Computed values

Crystal & Space group & Method & Remark & Alloy formation enthalpy from the P3̄1m parent compounds AlSiO₃ and AlSiS₃ [meV/atom] \\
\hline
Al₂Si₂S₃O₃ & P1, No. 1 & SevenNet-l3i5 (machine-learned potential) & doubtful: the cell and its end members may not have kept one structure & 86.40 \\